{"compound": "fluorinated silica glass (SiOF) at 7 at.% F (simulated as Si36F8O68)", "system": "one H2O molecule, at one cell's bottleneck, in a ring of 7 Si and 7 O atoms, centred 2.08 Å from the nearest atom of the undisturbed glass, closest contact H to O 2.17 Å", "method": "r2SCAN+rVV10", "remark": "not checked against measurements; the glass is a bond-switching model; one of the path's saddles is unconfirmed, so the barrier may be too low", "activation energy for permeation, from the gas phase to the top of the easiest path through the glass [eV]": 0.00, "percolation barrier for diffusion through the glass, measured from the deepest site [eV]": 0.57, "ZPE correction to the permeation barrier [eV]": 0.09}
{"compound": "diamond cubic Si", "space_group": "Fd-3m", "system": "B on Si's site next to interstitial Fe, charge +1, spin 2, about Cs symmetry, nucleus: Si with 4 Si at 2.36 to 2.42 Å and 1 Fe at 2.74 Å, 2.74 Å from the atom with the most spin", "method": "PBEsol on HSE06 geometries", "net unpaired spin inside the atomic Voronoi polyhedron [electrons]": 0.029}
{"compound": "a-SiO2 (4.1 OH/nm²)", "system": "reaction [C4H10O2Si]H* + RuO4 → [C4H10O2Si]ORuO2(OH)* at a full inhibitor layer of butyltrihydroxysilane (bound by Si(nBu)(OH)3 + H* → SiC4H11O2* + H2O; 2.8 per nm²), less one molecule per cell,, 1.45 nm² cell, gas at 10 Pa", "method": "transition-state theory on HSE06-D3(BJ)//r2SCAN+rVV10", "remark": "not checked against measurements; an unconfirmed saddle; its electronic state is in doubt; one patch of a glass that a learned potential made; the slab has a lower form; with estimated vibrations", "log10 of the net rate per site in s⁻¹ at 150 °C, ignoring competing reactions": -4.3, "log10 of the net rate per site in s⁻¹ at 250 °C, ignoring competing reactions": -3.4, "log10 of the net rate per site in s⁻¹ at 350 °C, ignoring competing reactions": -2.8}
{"compound": "gas-phase reaction CoCp(cod) + H2 → CoH(cod) + CpH", "system": "cod: 1,5-cyclooctadiene", "method": "ωB97M(2)//PBE0-D3(BJ)", "remark": "not checked against measurements; the saddle lies below the separated products; far from the other functionals; the products need a change of spin; oxidative addition wasn't searched", "ΔH‡ (298 K), one step, relative to separated reactants [kJ/mol]": 323.8}
{"compound": "β-Si3N4", "space_group": "P63/m", "system": "interstitial H, charge 0, spin 1/2, about C3h symmetry, nucleus: N with 3 Si at 1.74 Å, 2.44 Å from the atom with the most spin, mean of 3 alike", "method": "r2SCAN on HSE06 geometries", "remark": "this charge is never the stable one", "¹⁴N quadrupole coupling constant e²qQ/h [MHz]": -2.25, "net unpaired spin inside the atomic Voronoi polyhedron [electrons]": 0.047}
{"compound": "AsIn", "space_group": "F-43m, cubic", "system": "substitutional Y on the In site at the (111) intrinsic stacking fault, charge 0, relative to its site in the bulk", "method": "PBEsol on rescaled r2SCAN geometries (VASP)", "remark": "not checked against measurements", "relative energy of the site with local hexagonal stacking 0.4 Å from the fault midplane on the cation-face side [eV]": -0.116, "relative energy of the site in a hexagonally stacked layer 3.1 Å from the fault centre towards the anion-terminated face [eV]": -0.072}
{"compound": "GaInO4Zn", "space_group": "P2/m, monoclinic", "system": "N_O, Ga and Zn ordered in rows, charge -1, on the O site with 2 Ga at 1.90 Å and 2 Zn at 1.99 to 2.34 Å", "method": "r²SCAN", "remark": "such values missed their lab check", "O 1s E_B(defective) − E_B(pristine) in the initial-state picture for an atom 3.4 Å from the defect centre [eV]": -0.34}
{"compound": "cubic SiV3", "method": "rev-vdW-DF2", "remark": "not checked against measurements", "harmonic ΔG of formation at 200 °C [eV per atom]": -0.439, "harmonic ΔG of formation at 300 °C [eV per atom]": -0.437, "harmonic ΔG of formation at 400 °C [eV per atom]": -0.435}
{"compound": "gas-phase reaction MoCl5 + SiF(OSiH3)3 → MoCl4F + SiCl(OSiH3)3", "system": "second reactant: a molecular model of a fluoride; surface modeled: silica", "method": "transition-state theory with Eckart tunneling on ωB97M-V//ωB97X-D3(BJ)", "remark": "not checked against measurements", "log10 of the ratio of reaction rate to collision rate at 100 °C in the high-pressure limit": -18.0, "log10 of the ratio of reaction rate to collision rate at 200 °C in the high-pressure limit": -15.7, "log10 of the ratio of reaction rate to collision rate at 300 °C in the high-pressure limit": -14.2, "log10 of the ratio of reaction rate to collision rate at 400 °C in the high-pressure limit": -13.1}
{"compound": "Ga dangling bond (backed by three N) with added H near the interface of SiO2 on the polar faces of GaN", "system": "0.7 Å into the GaN from interface 1, the Ga face, (0001), of GaN against SiO2", "method": "HISS", "remark": "one site in one model; a metastable level in HSE06; a lower structure may be missing; the passivant doesn't stay bonded at the defect; the defect moves or rebonds away from this site; the same calculation in HSE06 missed its lab check", "+1/0 trap level above the GaN valence band edge [eV]": 1.08}
{"compound": "one Li atom on free-standing monolayer 1H-WSe2 with one Se vacancy in the upper face", "system": "where it lands from above", "method": "r2SCAN+rVV10", "remark": "this method missed its lab check", "z coordinate relative to the sheet's mid-plane [angstrom]": 2.35}
{"compound": "SnYZn", "space_group": "P63/mmc, hexagonal", "system": "r2SCAN structure", "method": "r²SCAN", "ballistic-limit conductance per cross-sectional area, current crossing the (0001) plane [×10¹⁵ S/m²]": 0.0937, "ballistic-limit conductance per cross-sectional area, current crossing the (10-10) plane [×10¹⁵ S/m²]": 0.147, "ballistic-limit conductance per cross-sectional area, current crossing the (11-20) plane [×10¹⁵ S/m²]": 0.147, "ballistic-limit conductance per cross-sectional area, current crossing the (10-11) plane [×10¹⁵ S/m²]": 0.146}